AlGd2Mg2Si4 in Cmce, no. 64 by PBE+U → ΔEf -0.33 eV atom⁻¹
VSnHfTe6 in P3m1, no. 156 by LDA (remark: doubtful: it includes the strain energy of another functional's geometry) → ΔEf -0.35 eV atom⁻¹
Co3Cd3Mg2O8 in Pm, no. 6 by LDA (remark: not the ground state; doubtful: it includes the strain energy of another functional's geometry) → ΔEf -1.42 eV atom⁻¹
PbGe2Te2Se in P1, no. 1 by PET-OMat-S (machine-learned potential) → ΔEf -0.23 eV atom⁻¹